First-principles data

At the r²SCAN level, BaAcMgTaO6 (#82) shows a net spin moment of 0.0 Bohr magnetons per atom.
According to r²SCAN, MgZr2Si2 (#127) has a net spin moment of 0.0 Bohr magnetons per atom.
At the GGA-PBE level, CePd3Al6 (#191) shows a net spin moment of 0.1 Bohr magnetons per atom.
At the GGA-PBE level, CsAlSeI2 (#62) shows a net spin moment of 0.0 Bohr magnetons per atom.
At the r²SCAN level, RaCaSn (#129) shows a net spin moment of 0.0 Bohr magnetons per atom.
According to r²SCAN+rVV10, NiVO3 (#62) has a net spin moment of 0.0 Bohr magnetons per atom.
At the r²SCAN level, Ra2YBiO6 (#225) shows a net spin moment of 0.0 Bohr magnetons per atom.
According to r²SCAN, Na6MgSe4 (#186) has a net spin moment of 0.0 Bohr magnetons per atom.
At the GGA-PBE level, NiPtAl (#164) shows a net spin moment of 0.0 Bohr magnetons per atom.
According to r²SCAN+rVV10, LaTiSbO (P4/nmm) has a net spin moment of 0.0 Bohr magnetons per atom.
At the r²SCAN level, ZrTi3Ni12 (#164) shows a net spin moment of 0.0 Bohr magnetons per atom.
According to r²SCAN+rVV10, alpha-quartz-type GaAsO4 (#152) has a net spin moment of 0.0 Bohr magnetons per atom.
According to r²SCAN, Cr5O8 (#12) has a net spin moment of 0.6 Bohr magnetons per atom.
At the r²SCAN level, Hg3Ga6S11 (#1) shows a net spin moment of 0.0 Bohr magnetons per atom.
At the r²SCAN+rVV10 level, YVI6 (R-3) shows a net spin moment of 0.2 Bohr magnetons per atom.
At the r²SCAN+rVV10 level, Bi4OSe2 (R-3m) shows a net spin moment of 0.0 Bohr magnetons per atom.